Computed values

When CaInP (calcium indium phosphide) (#156) is calculated with DFT-HSE06, the calculated least direct gap is 1.57 eV and the calculated band gap with spin-orbit coupling is 0.82 eV.

We ran DFT-r2SCAN on ScNiPtZn intermetallic (#119) and found that its field gradient's asymmetry (Zn) is 0.00, its quadrupole coupling size (Zn) is 5.42 MHz and its highest NQR line (Zn) is 1.63 MHz.

When C16H19NO3S (#4) is calculated with r²SCAN+rVV10, the quadrupole coupling size (S) is 6.06 MHz and the highest NQR line (S) is 3.03 MHz.

We ran r²SCAN+U on LuPu2O4 (lutetium plutonium oxide) (#227) and found that its nearest neighbours (Lu–O) is 2.11 Å and its nearest neighbours (Pu–O) is 2.45 Å.

When Ba4GaNbO8 (barium gallium niobium oxide) (#14) is calculated with DFT-r2SCAN, the nearest neighbours (Ga–O) is 1.83 Å, the nearest neighbours (Nb–O) is 1.90 Å and the nearest neighbours (Ba–O) is 2.52 Å.

We ran DFT-r2SCAN on BaAg3Ge (barium silver germanide) (#107) and found that its states at the Fermi level per eV per atom of its element (Ba 5d) is 0.50, its states at the Fermi level per eV per atom of its element (Ag 4d) is 0.055, its states at the Fermi level per eV per atom of its element (Ge 4s) is 0.073 and its states at the Fermi level per eV per atom of its element (Ge 4p) is 0.58.

When Ag2Ge3Te4 (C2/m) is calculated with r²SCAN+rVV10 shifted to the HSE06 gap, the calculated onset above band gap is 0.49 eV, the onset of direct absorption at 10 per μm is 1.28 eV, the direct absorption at 589 nm is 96 per μm and the efficiency of an ideal solar cell 0.5 μm thick by direct absorption is 14.3 %.

When Se4 Si1 Sn2 (#8) is calculated with r²SCAN+rVV10 shifted to the HSE06 gap, the calculated onset above band gap is 0.60 eV, the onset of direct absorption at 10 per μm is 1.91 eV and the efficiency of an ideal solar cell 0.5 μm thick by direct absorption is 16.0 %.

We ran DFT-r2SCAN on K2Mg3O4 (potassium magnesium oxide) (#15) and found that its volume is 14.7 Å³ per atom.

When ScNiCu intermetallic (#63) is calculated with DFT-r2SCAN, the states at the Fermi level is 0.67 per eV per atom.

When C14H32N6 (#2) is calculated with r²SCAN+rVV10, the bulk over shear modulus is 1.77, the longitudinal sound speed is 4.50 km/s, the transverse sound speed is 2.55 km/s, the mean sound speed is 2.84 km/s, the Debye temperature is 436 K and the minimum lattice thermal conductivity is 1.4 W/(m K).

We ran DFT-r2SCAN on SrRhSi2 (strontium rhodium silicide) (#11) and found that its shear modulus is 59.0 GPa, its Young's modulus is 148 GPa, its Poisson ratio is 0.26, its density is 5.31 g/cm³, its hydrostatic bulk modulus is 102 GPa and its universal anisotropy index is 0.41.

When Cs3Y2PuSe6 (cesium yttrium plutonium selenide) (#12) is calculated with DFT-HSE06, the calculated band gap is 2.17 eV.

When C20H15AuN2Sn (#15) is calculated with r²SCAN + spin-orbit coupling, the r2SCAN gap with the coupling is 4.01 eV.

We ran r²SCAN+rVV10 on C9H11NOS (#2) and found that its mean electron effective mass is 6.80 electron masses.

We ran DFT-r2SCAN on Sc2Mg5Zr intermetallic (#38) (remark: metallic, and in good metals electrons carry most of the heat) and found that its bulk over shear modulus is 1.67, its longitudinal sound speed is 5.86 km/s, its transverse sound speed is 3.38 km/s, its mean sound speed is 3.76 km/s, its Debye temperature is 396 K and its minimum lattice thermal conductivity is 0.88 W/(m K).